With PBEsol, from the optical spectrum, we obtain for Ca1 Hg1 Mg4 [Cmmm, #65] (wavelength: 300, thickness: 10) a free-carrier plasma energy of 6.31 eV.